DFT results

The band of the symmetric C-H stretch of CH3 bonded to Si (3 modes per cell) at the reacting site before the step O-SiMe3* + ZrCp(NMe2)3 → O-Zr(C5H5)(NMe2)2* + SiMe3(NMe2) (earlier: SiMe3(NMe2) binds at O-H and loses NMe2 as HNMe2) on alpha-cristobalite SiO$_2$ (101) surface carrying 4.9 × 10¹⁴ single silanols/cm² (1.6 nm² per periodic cell) was studied in rev-vdW-DF2, where its mean length of the stretching bonds equals 1.103 Å.